{"formula": "beta-GaS", "sg": "P63/mmc", "case": "neutral S vacancy, S-rich", "xc": "r2SCAN+rVV10", "formation energy before geometry optimization [eV]": 3.53, "Δμ_tot [μ_B]": 0.0}
{"formula": "Ti3SnC", "sg": "Cmcm", "case": "neutral C vacancy, C-rich", "xc": "r2SCAN meta-GGA", "formation energy before geometry optimization [eV]": 3.37, "Δμ_tot [μ_B]": 0.0}
{"formula": "zero-dimensional perovskite tetracesium lead hexabromide", "case": "neutral point defect V_Pb, Pb-rich", "xc": "r2SCAN+rVV10", "formation energy before geometry optimization [eV]": 5.56, "Δμ_tot [μ_B]": 2}
{"formula": "rhombohedral Ca3MoO6", "sg": "R-3", "case": "neutral point defect V_O, Wyckoff site 18f, x = 0.03, y = 0.19, z = 0.4, O-rich chemical potential", "xc": "r2SCAN meta-GGA", "formation energy before geometry optimization [eV]": 6.02, "Δμ_tot [μ_B]": 2}